Simulation summary

[HISS] polar orthorhombic hafnium oxide in Pca21, No. 29, Lu_Hf center, total spin moment of 1 μB in the 0 charge state and 0 μB in the -1 charge state (remark: the same atoms are lower as another defect; such values missed their lab check): relaxation energy (charge 0, from the geometry of charge -1) = 1.20 eV, Huang Rhys factor (charge 0, from the geometry of charge -1) = 38, effective phonon energy (charge 0, along the 0/-1 configuration coordinate) = 26 meV, relaxation energy (charge -1, from the geometry of charge 0) = 1.42 eV, Huang Rhys factor (charge -1, from the geometry of charge 0) = 43, effective phonon energy (charge -1, along the 0/-1 configuration coordinate) = 28 meV